First-principles data

crystal & space group & case & method & density of states within about 0.2 eV of the Fermi level [states/eV per atom] \\
\hline
D023 ZrAl3 & I4/mmm & at 5 GPa & DFT (LDA) & 0.251 \\